Computed values

HSE06 hybrid DFT predicts that hcp Zn in P63/mmc (r2SCAN structure) has a ρ₀λ product along a (constant mean free path approximation) of 10.5 ×10⁻¹⁶ Ω m², a ρλ along the c axis at constant λ of 7.83 ×10⁻¹⁶ Ω m² and a ρ<sub>0λ</sub> from the directionally averaged conductivity in the constant-mean-free-path approximation of 9.45 ×10⁻¹⁶ Ω m².

LAK predicts that CaNiGeH in P4/nmm (r2SCAN structure) has a ρ₀λ product along a (constant mean free path approximation) of 10.7 ×10⁻¹⁶ Ω m², a ρλ along the c axis at constant λ of 161 ×10⁻¹⁶ Ω m² and a ρ<sub>0λ</sub> from the directionally averaged conductivity in the constant-mean-free-path approximation of 15.5 ×10⁻¹⁶ Ω m².

DFT (PBEsol) predicts that hexagonal ZnCaGe in P6<sub>3</sub>/mmc, hexagonal (r2SCAN-optimized geometry) has a ρ₀λ product along a (constant mean free path approximation) of 74.2 ×10⁻¹⁶ Ω m², a ρλ along the c axis at constant λ of 74.0 ×10⁻¹⁶ Ω m² and a ρ<sub>0λ</sub> from the directionally averaged conductivity in the constant-mean-free-path approximation of 74.1 ×10⁻¹⁶ Ω m².

DFT (PBEsol) predicts that cubic dititanium carbide (Ti<sub>2</sub>C) in Fd-3m, cubic (r2SCAN-optimized geometry) has a ρ₀ × λ, isotropic constant electron mean free path of 22.7 ×10⁻¹⁶ Ω m².

r²SCAN + spin-orbit coupling gives rock-salt titanium mononitride in Fm-3m, cubic (remark: not checked against measurements) a ρ₀ × λ, isotropic constant electron mean free path of 6.00 ×10⁻¹⁶ Ω m².

r²SCAN + spin-orbit coupling predicts that tetragonal Ni<sub>2</sub>CaP<sub>2</sub> in I4/mmm, tetragonal (remark: not checked against measurements) has a ρ₀λ product along a (constant mean free path approximation) of 13.8 ×10⁻¹⁶ Ω m², a ρλ along the c axis at constant λ of 10.1 ×10⁻¹⁶ Ω m² and a direction-averaged ρ₀λ product (constant mean free path approximation) of 12.3 ×10⁻¹⁶ Ω m².

TASK gives hexagonal close-packed metallic lead (remark: not checked against measurements; the lattice has imaginary phonons at 295 K in one or more functionals) a ρ₀λ product along a (constant mean free path approximation) of 9.10 ×10⁻¹⁶ Ω m², a ρλ along the c axis at constant λ of 7.93 ×10⁻¹⁶ Ω m² and a direction-averaged ρ₀λ product (constant mean free path approximation) of 8.68 ×10⁻¹⁶ Ω m².

HSE06 hybrid DFT predicts that hexagonal Ru<sub>3</sub>YB<sub>2</sub> in P6/mmm, hexagonal (r2SCAN-optimized geometry) has a ρ₀λ product along a (constant mean free path approximation) of 12.8 ×10⁻¹⁶ Ω m², a ρλ along the c axis at constant λ of 7.74 ×10⁻¹⁶ Ω m² and a ρ<sub>0λ</sub> from the directionally averaged conductivity in the constant-mean-free-path approximation of 10.5 ×10⁻¹⁶ Ω m².

LAK predicts that zirconium tin carbide MAX phase (r2SCAN-optimized geometry) has a ρ₀λ product along a (constant mean free path approximation) of 12.3 ×10⁻¹⁶ Ω m², a ρλ along the c axis at constant λ of 23.6 ×10⁻¹⁶ Ω m² and a ρ<sub>0λ</sub> from the directionally averaged conductivity in the constant-mean-free-path approximation of 14.7 ×10⁻¹⁶ Ω m².

DFT (PBEsol) predicts that MoSi2-type ZnTi<sub>2</sub> (r2SCAN-optimized geometry) has a ρ₀λ product along a (constant mean free path approximation) of 9.59 ×10⁻¹⁶ Ω m², a ρλ along the c axis at constant λ of 12.8 ×10⁻¹⁶ Ω m² and a ρ<sub>0λ</sub> from the directionally averaged conductivity in the constant-mean-free-path approximation of 10.5 ×10⁻¹⁶ Ω m².

TASK gives rock-salt zirconium monophosphide (remark: not checked against measurements) a ρ₀ × λ, isotropic constant electron mean free path of 9.41 ×10⁻¹⁶ Ω m².

TASK gives L21 AlZrPd<sub>2</sub> (remark: not checked against measurements; the lattice has imaginary phonons at 295 K in one or more functionals) a ρ₀ × λ, isotropic constant electron mean free path of 10.9 ×10⁻¹⁶ Ω m².

r²SCAN + spin-orbit coupling predicts that cubic GaRhLi<sub>2</sub> in F-43m, cubic (r2SCAN-optimized geometry) has a ρ₀ × λ, isotropic constant electron mean free path of 9.60 ×10⁻¹⁶ Ω m².

r2SCAN meta-GGA gives orthorhombic In<sub>4</sub>IrSr in Pmma, orthorhombic (structure optimized with r2SCAN, axes chosen so that a > c > b) a ρ₀λ product along a (constant mean free path approximation) of 36.8 ×10⁻¹⁶ Ω m², a product of bulk resistivity and electron mean free path for current along b, with constant mean free path of 21.3 ×10⁻¹⁶ Ω m², a ρλ along the c axis at constant λ of 40.0 ×10⁻¹⁶ Ω m² and a ρ<sub>0λ</sub> from the directionally averaged conductivity in the constant-mean-free-path approximation of 30.3 ×10⁻¹⁶ Ω m².

DFT (PBEsol) gives C15 Os<sub>2</sub>La (r2SCAN-optimized geometry) a ρ₀ × λ, isotropic constant electron mean free path of 10.8 ×10⁻¹⁶ Ω m².

r2SCAN meta-GGA predicts that cubic Zn<sub>4</sub>Pd<sub>13</sub>La<sub>6</sub> in Im-3m, cubic (r2SCAN-optimized geometry) has a ρ₀ × λ, isotropic constant electron mean free path of 27.8 ×10⁻¹⁶ Ω m².

RPBE gives hexagonal Laves phase Ru<sub>2</sub>Sc (remark: not checked against measurements) a ρ₀λ product along a (constant mean free path approximation) of 14.1 ×10⁻¹⁶ Ω m², a ρλ along the c axis at constant λ of 6.57 ×10⁻¹⁶ Ω m² and a direction-averaged ρ₀λ product (constant mean free path approximation) of 10.2 ×10⁻¹⁶ Ω m².

r2SCAN meta-GGA gives orthorhombic CoW<sub>2</sub>B<sub>2</sub> in Immm, orthorhombic (remark: not checked against measurements) a ρ₀λ product along a (constant mean free path approximation) of 10.3 ×10⁻¹⁶ Ω m², a product of bulk resistivity and electron mean free path for current along b, with constant mean free path of 8.35 ×10⁻¹⁶ Ω m², a ρλ along the c axis at constant λ of 14.8 ×10⁻¹⁶ Ω m² and a direction-averaged ρ₀λ product (constant mean free path approximation) of 10.6 ×10⁻¹⁶ Ω m².

DFT (PBEsol) gives hexagonal Ni<sub>12</sub>Y<sub>2</sub>As<sub>7</sub> in P-6, hexagonal (r2SCAN-optimized geometry) a ρ₀λ product along a (constant mean free path approximation) of 50.8 ×10⁻¹⁶ Ω m², a ρλ along the c axis at constant λ of 14.6 ×10⁻¹⁶ Ω m² and a ρ<sub>0λ</sub> from the directionally averaged conductivity in the constant-mean-free-path approximation of 27.8 ×10⁻¹⁶ Ω m².

r2SCAN meta-GGA predicts that orthorhombic Ga<sub>3</sub>Hf<sub>2</sub> in Fdd2, orthorhombic (r²SCAN geometry, c < a < b setting) has a ρ₀λ product along a (constant mean free path approximation) of 22.4 ×10⁻¹⁶ Ω m², a product of bulk resistivity and electron mean free path for current along b, with constant mean free path of 25.2 ×10⁻¹⁶ Ω m², a ρλ along the c axis at constant λ of 13.3 ×10⁻¹⁶ Ω m² and a ρ<sub>0λ</sub> from the directionally averaged conductivity in the constant-mean-free-path approximation of 18.8 ×10⁻¹⁶ Ω m².

TASK predicts that cubic calcium (Ca) in Im-3m, cubic (remark: not checked against measurements; the lattice has imaginary phonons at 295 K in one or more functionals) has a ρ₀ × λ, isotropic constant electron mean free path of 11.8 ×10⁻¹⁶ Ω m².

r2SCAN meta-GGA gives monoclinic BiPbPd<sub>2</sub> in Cm, monoclinic (r²SCAN geometry, c < a < b setting) a ρ<sub>0λ</sub> from the directionally averaged conductivity in the constant-mean-free-path approximation of 19.7 ×10⁻¹⁶ Ω m².

DFT (PBEsol) gives Laves phase Cu<sub>3</sub>Mg<sub>2</sub>Si (r2SCAN-optimized geometry) a ρ₀λ product along a (constant mean free path approximation) of 20.4 ×10⁻¹⁶ Ω m², a ρλ along the c axis at constant λ of 9.26 ×10⁻¹⁶ Ω m² and a ρ<sub>0λ</sub> from the directionally averaged conductivity in the constant-mean-free-path approximation of 14.6 ×10⁻¹⁶ Ω m².

r²SCAN + spin-orbit coupling predicts that orthorhombic VHfP in Pnma, orthorhombic (DFT-r2SCAN optimised structure, b<sub>0</sub> < a<sub>0</sub> < c<sub>0</sub>) has a ρ₀λ product along a (constant mean free path approximation) of 20.9 ×10⁻¹⁶ Ω m², a product of bulk resistivity and electron mean free path for current along b, with constant mean free path of 29.3 ×10⁻¹⁶ Ω m², a ρλ along the c axis at constant λ of 22.4 ×10⁻¹⁶ Ω m² and a ρ<sub>0λ</sub> from the directionally averaged conductivity in the constant-mean-free-path approximation of 23.7 ×10⁻¹⁶ Ω m².

r2SCAN meta-GGA gives cubic HgCsCl<sub>3</sub> in Pm-3m, cubic (r2SCAN-optimized geometry) (remark: without dispersion, so weakly bound layers or chains may lie too far apart; its Fermi surface is small, so slight doping could change this greatly; it has a gap, or nearly one, in some functional, so may be no metal) a ρ₀ × λ, isotropic constant electron mean free path of 778 ×10⁻¹⁶ Ω m².

HSE06 hybrid DFT predicts that delta-Ga in R-3m (r2SCAN structure) has a ρ₀λ product along a (constant mean free path approximation) of 11.5 ×10⁻¹⁶ Ω m², a ρλ along the c axis at constant λ of 10.2 ×10⁻¹⁶ Ω m² and a ρ<sub>0λ</sub> from the directionally averaged conductivity in the constant-mean-free-path approximation of 11.0 ×10⁻¹⁶ Ω m².

LAK predicts that orthorhombic barium monogermanide (BaGe) in Cmcm, orthorhombic (r²SCAN geometry, c < a < b setting) has a ρ₀λ product along a (constant mean free path approximation) of 101 ×10⁻¹⁶ Ω m², a product of bulk resistivity and electron mean free path for current along b, with constant mean free path of 246 ×10⁻¹⁶ Ω m², a ρλ along the c axis at constant λ of 57.4 ×10⁻¹⁶ Ω m² and a ρ<sub>0λ</sub> from the directionally averaged conductivity in the constant-mean-free-path approximation of 95.5 ×10⁻¹⁶ Ω m².

HSE06 hybrid DFT gives orthorhombic AlCu<sub>3</sub> in Pmmn, orthorhombic (in the setting with a < b) (remark: not checked against measurements) a ρ₀λ product along a (constant mean free path approximation) of 6.73 ×10⁻¹⁶ Ω m², a product of bulk resistivity and electron mean free path for current along b, with constant mean free path of 8.49 ×10⁻¹⁶ Ω m², a ρλ along the c axis at constant λ of 7.93 ×10⁻¹⁶ Ω m² and a direction-averaged ρ₀λ product (constant mean free path approximation) of 7.64 ×10⁻¹⁶ Ω m².

r2SCAN meta-GGA predicts that Ti2Rh6B in Fm-3m (r2SCAN structure) has a ρ₀ × λ, isotropic constant electron mean free path of 10.9 ×10⁻¹⁶ Ω m².

HSE06 hybrid DFT predicts that tetragonal Ni<sub>12</sub>P<sub>5</sub> (r2SCAN-optimized geometry) has a ρ₀λ product along a (constant mean free path approximation) of 20.2 ×10⁻¹⁶ Ω m², a ρλ along the c axis at constant λ of 12.3 ×10⁻¹⁶ Ω m² and a ρ<sub>0λ</sub> from the directionally averaged conductivity in the constant-mean-free-path approximation of 16.6 ×10⁻¹⁶ Ω m².

LAK gives tetragonal InAu<sub>2</sub>Lu<sub>2</sub> in P4/mbm, tetragonal (r2SCAN-optimized geometry) a ρ₀λ product along a (constant mean free path approximation) of 27.7 ×10⁻¹⁶ Ω m², a ρλ along the c axis at constant λ of 8.89 ×10⁻¹⁶ Ω m² and a ρ<sub>0λ</sub> from the directionally averaged conductivity in the constant-mean-free-path approximation of 16.2 ×10⁻¹⁶ Ω m².

r²SCAN + spin-orbit coupling gives Sc2Rh5GaB2 in P4/mbm (r2SCAN structure) a ρ₀λ product along a (constant mean free path approximation) of 42.8 ×10⁻¹⁶ Ω m², a ρλ along the c axis at constant λ of 18.1 ×10⁻¹⁶ Ω m² and a ρ<sub>0λ</sub> from the directionally averaged conductivity in the constant-mean-free-path approximation of 29.4 ×10⁻¹⁶ Ω m².